Simulation summary

Calculations on Sn solute atom at the Σ3 (112) symmetric tilt grain boundary about [1-10] in fcc Ir (A = 0.72 nm² per solute) with r2SCAN (remark: not checked against measurements) yield a surface binding energy of the solute relative to a substitutional site in bulk Ir, negative for binding, for the site inherited from the cleaved boundary of -2.82 eV.